ωB97M-V/C-PCM//B3LYP-D4 predicts that the Si–N scission of a water-solvated silicon nitride cluster (Si(NH2)2(OH)-NH2) by H3PO4 in combination with the H3O⁺ cation (associative mechanism, 3 additional explicit waters, preformed etchant complex at 1 mol/L) (remark: this method missed its lab check; ωB97M-V's Si-N barriers are far below those from measured etch rates) has a free energy of activation ΔG_act (25 °C, max. rise from reactants or any prior minimum) of 42.4 kJ mol⁻¹ and a log10 k (Eyring, per bond, k in s⁻¹, 25 °C, 1 M preassociated etchant) of 5.4.
DFT (r2SCAN) predicts that P on Ge's site next to interstitial O in zinc-blende SiGe in F-43m (an ordered alloy, charge +1, Cs symmetry, local vibrational mode: the 7th highest of 7, in a phonon gap) has a fractional contribution of the defect's phosphorus atom to the kinetic energy of the mode of 0.17, a fractional contribution to the mode kinetic energy from a Si neighbour 2.29 Å away from the P of the defect of 0.08, a largest single-atom fractional contribution to the kinetic energy of the mode among 4 nearby germanium atoms of 0.08, a mode kinetic energy fraction on the 2nd-largest contributor of 4 nearby Ge atoms of 0.07, a normalised kinetic energy distribution (KED) weight of the Ge atom contributing 3rd most to the mode out of 4 nearby of 0.04 and a fractional contribution of a nearby germanium atom to the kinetic energy of the mode (4th highest of 4 such contributions) of 0.04.
DFT (r2SCAN) gives an O atom (bonded to 2 In and 2 Zn; 3.68 Å from the defect) at interstitial H (charge -1; as a hydroxyl; nearest metals Ga at 2.3 Å, Ga at 2.4 Å, In at 2.5 Å, Ga at 2.6 Å and In at 2.9 Å) in amorphous In-Ga-Zn oxide (In:Ga:Zn = 1:2:1) (remark: not checked against measurements; a learned potential made the glass; metals trap two of the electrons, and in HSE06 such forms are almost never as stable as charge +1; includes a lasting rearrangement of the glass; without the cell's charged background, about 0.2 eV higher per unit of positive charge; with the core hole its sign may differ) an O 1s binding energy shift in the initial-state approximation, relative to the O mean in the pristine film of -0.30 eV and an initial-state O 1s core-level binding energy shift relative to the same atom in the defect-free structure of -0.04 eV.
DFT (r2SCAN) gives Mo diffusion along the Σ13 (31-40)[0001] symmetric tilt grain boundary in hcp Ru (remark: this method missed its lab check) a solute segregation energy from the preferred site in bulk ruthenium (negative for binding) of -0.38 eV.
ωB97X-D3(BJ) gives the gas-phase ligand exchange IrH3F3 + SiH4 → IrH4F2 + SiH3F (remark: a species has a lower, rearranged form; a species is a high-lying quartet, not what would really form) an Ir–F bond distance (reacting bond, first reactant) of 1.91 angstrom, a Mayer bond order (MBO) of the reactive Ir–F bond in the first reactant of 0.81 and a Hirshfeld charge of Ir in the first reactant of 0.54 e.
optB88-vdW//rev-vdW-DF2 predicts that Rh(CH2CHCH2)3(ads) → Rh(CH2CHCH2)2(CH2CHCH)(ads) + H(ads) on Rh(211) at a NH precoverage of 7.9 nm⁻² (slab cell with a surface area of 1.78 nm²) (remark: the same calculation in rev-vdW-DF2 missed its lab check on clean surfaces' barriers; the layer rearranges into a higher form than its reference, and a lower one may exist; the barrier may be too low, as DFT didn't follow the whole path; it binds differently on the clean surface) has a ΔE_TS relative to the clean surface (gas-phase reference for both) of 3.04 eV.
rev-vdW-DF2 gives CHNH2/D0_23-ZrAl3(110) (Al-terminated) a Bader net charge Q_ads of -1.37 e, a work function change upon adsorption at one adsorbate per 1.47 nm² of -0.41 eV and a largest harmonic frequency of the adsorbed species of 3350 cm⁻¹.
rev-vdW-DF2 predicts that atomic H adsorbed on Al/Ni-terminated NiAl(110) precovered with 1.2 iPr-amd per nm² (1.64 nm² cell, iPr-amd: N,N'-diisopropylacetamidinate) has a closest H(ads)–Ni(surf) contact of 1.70 angstrom.
r2SCAN molecular dynamics predicts that one impact of a neutral 25 eV Ar atom on (2×1)-reconstructed germanium (100) surface with one chlorine atom bonded to each dimer atom (along the normal, straight-in line passing 0.90 Å from Cl (z = +2.0 Å) and 0.65 Å from Ge (z = 0), z from the top, slab at 0 K, depth convention positive below the host's highest atom) (remark: one trajectory, not a mean) has an E_kin,proj(t = 37.5 fs) of 8.67 eV, an E_kin,proj(t = 48.2 fs) of 8.46 eV, an E_kin,proj(t = 70.5 fs) of 6.04 eV, an E_kin,proj(t = 116.8 fs) of 1.99 eV, an E_kin,proj(t = 137.2 fs) of 1.92 eV and an E_kin,proj(t = 179.8 fs) of 2.21 eV.
r2SCAN+rVV10 predicts that a Si₂Ge≡Ge• centre near the SiO2/relaxed Si0.5Ge0.5(001) interface (0.9 Å into the Si0.5Ge0.5 from interface 1, total charge 0, reaction: Ge• + H2S → Ge-SH + H) (remark: one path at one site in one model; the released atom ends up bonded, not free; not checked against measurements) has a reaction energy, ΔE of 0.30 eV.
r2SCAN+rVV10 gives P at the CSL interface of Mo(110) with two graphene layers (one solute per 1.12 nm² of interface, 16:22 surface-cell match, rotation angle 6.2°, graphene under -0.1% and -2.6% in-plane strain) (remark: the same calculation in r2SCAN missed its lab check; an idealized interface, with no sites tried inside the graphene) a change in work of separation per solute atom (Rice-Wang model, solute left on the graphene surface, negative for embrittlement) of 5.32 eV and a work-of-separation change per unit area (solute on the graphene free surface after fracture) of 0.76 J/m².
DFT (r2SCAN) predicts that Ir on Ti's site in rhombohedral BaTiO3 in R3m has a shortest Ir–O bond length, q = +2 of 1.93 angstrom, an Ir dopant offset from the lattice site at q = +2 of 0.13 angstrom, a shortest Ir–O bond length, q = +1 of 1.91 angstrom, an Ir dopant offset from the lattice site at q = +1 of 0.14 angstrom, a shortest Ir–O bond length, q = 0 of 2.00 angstrom and an Ir dopant offset from the lattice site at q = 0 of 0.12 angstrom.
optB88-vdW//rev-vdW-DF2 predicts that the SiHI2–H bond-breaking step SiH2I2* → SiHI2* + H* on Si-terminated CoSi2(111) with 3.6 CO nm⁻² preadsorbed (slab cell with a surface area of 1.12 nm²) (remark: the same calculation in rev-vdW-DF2 missed its lab check on clean surfaces' barriers) has a forward barrier E_a,fwd, referenced to the adsorbed reactant of 0.74 eV, a reverse barrier referenced to the products adsorbed separately of 1.23 eV and an apparent activation barrier, referenced to the gas-phase reactant of 0.01 eV.
DFT (r2SCAN) gives substitutional V on the Si site at the (111) extrinsic stacking fault in Si in Fd-3m (q = +1) (remark: an electronic state is unsure; the charge may not stay on the guest; the cell has no gap, so the charge may not stay on the guest) a μ(V) at the nearest site to the fault plane of 1.29 μB and a magnetic moment of V far from the fault of 1.21 μB.
r2SCAN+rVV10 gives an α-In2Se3-type monolayer of GaInS2Se with S-Ga-Se-In-S stacking from the bottom (polar form with its fourfold metal at the bottom, uniform polarization reversal at fixed lattice, starting from fourfold metal below and sixfold above, s = path length over all atoms) (remark: not checked against measurements) a ΔE at s = 0.34 Å of 9.7 meV per 5-atom cell, a ΔE at s = 0.68 Å of 34.2 meV per 5-atom cell, a ΔE at s = 1.02 Å of 68.2 meV per 5-atom cell, a ΔE at s = 1.36 Å of 107.8 meV per 5-atom cell, a ΔE at s = 1.71 Å of 153.5 meV per 5-atom cell and a ΔE at s = 2.04 Å of 207.5 meV per 5-atom cell.
harmonic transition-state theory on rev-vdW-DF2 predicts that the reaction Hf(NH3)CpCl* → Hf(HCl)(NH2)(Cp)* on Hf/N-terminated HfN(100) (remark: this method missed its lab check on barriers; only an estimate, as no saddle converged; a reactant or product has no intact minimum) has a 200 °C forward rate constant, log10(k/s⁻¹) of -3.6, a 300 °C forward rate constant, log10(k/s⁻¹) of -0.4 and a 400 °C forward rate constant, log10(k/s⁻¹) of 1.8.
r2SCAN+rVV10//rev-vdW-DF2 gives atomic Cl adsorbed on Si-terminated IrSi(011) (axes b < a < c) precovered with 4.4 PF3 per nm² (1.57 nm² cell) (remark: the same calculation in rev-vdW-DF2 missed its lab check on clean surfaces) a binding energy to the surface (negative if bound) of -3.56 eV and a change in adsorbate binding energy from the clean surface (positive = weakened, negative = strengthened) of 0.24 eV.
DFT (r2SCAN) gives a F dopant on a S site neighboring a N dopant on a S site in 2H-MoS2 (2H polytype, at the measured lattice, charge 0, C3v symmetry, local vibrational mode: the highest of 3) a fractional contribution of the defect's nitrogen atom to the kinetic energy of the mode of 0.80, a fractional contribution of the defect's fluorine atom to the kinetic energy of the mode of 0.14, a fractional contribution to the mode kinetic energy from a Mo neighbour 1.97 Å away from the N of the defect of 0.02 and a vibration angle of the defect's N atom with respect to the c-axis of 5 degrees.
HSE06 (partly with r2SCAN force constants) + T-matrix gives V_O in GaInO4Zn in R3m (ordered model, O site with 1 Zn and 3 In neighbors, q = 0) (remark: not checked against measurements; the real, disordered material conducts heat much less well; a lower structure may have been missed; this charge state may not be the stable one) a f_res,min from the phonon scattering phase shifts, sharp or broad resonance of 1.7 THz.
PBEsol on rescaled r2SCAN geometries predicts that a pair of hydrogen and nitrogen interstitials in Nb in Im-3m (108-site supercell, pair separation 3.74 Å, 1 common host neighbor, H coordinated by 4 Nb and N by 6 Nb) (remark: not checked against measurements; the interaction reaches far, so further shells and periodic images may matter) has a binding energy (positive for attraction) of 0.043 eV.
r2SCAN with HSE06 band edges + a polaron self-interaction correction predicts that an Ag dopant on an Al site in Al8As7Sb in F-43m (ordered alloy, 16e site, CN = 4 (As), mean bond 2.48 Å, μ_i set to the pure elemental phases) (remark: not checked against measurements) has a ΔH_f (E_F = E_VBM + E_g/2) of 2.65 eV and a lowest-formation-energy charge state at midgap of -1 e.
PBE0-D3(BJ)//ωB97X-D3(BJ) gives the reaction of IrH(PF3)4 with HCl to form IrCl(PF3)4 and H2 in the gas phase (remark: the same calculation in ωB97M-V missed its lab check on transition metals' reaction enthalpies) an enthalpy change of the reaction at 298 K of 25.6 kJ mol⁻¹.
HSE06 on r2SCAN geometries predicts that an O atom (bonded to 1 Ga and 2 Zn; 2.75 Å from the defect) at an O vacancy holding one H (charge -1; as H on metal; the missing O was bonded to 4 Zn; nearest metals Zn at 1.6 Å, Zn at 1.8 Å, Zn at 2.1 Å, Zn at 2.3 Å and Zn at 3.1 Å) in a-GaZnO (Ga:Zn = 1:5) (remark: such values missed their lab check; a learned potential made the glass; it may ionize in a larger cell; metals trap two of the electrons, and in HSE06 such forms are almost never as stable as charge +1; the sign means little, as η is near 1) has a nuclear quadrupole coupling constant C_Q of ¹⁷O of 3.61 MHz.
ωB97M-V/SMD//B3LYP-D4 gives the aqueous cleavage of the Al-N bond of Al(OH)F(H2O)-NHAl(OH)2(H2O) (a cluster model of AlN) by HF (3 further explicit waters, etchant at 1 mol/L, a path on which the metal first binds the new group) (remark: this method missed its lab check; the metal has fewer neighbors than in many solids, so may react far more easily than its film; the metal may hold too few waters; ωB97M-V's barriers on metals are below measured ones; forms with a further bridge, which can be much lower, were left out) a free energy of activation ΔG_act (25 °C, max. rise from reactants or any prior minimum) of 57.5 kJ mol⁻¹ and a per-bond log10 TST rate (rate in s⁻¹) for 1 M etchant at T = 25 °C of 2.7.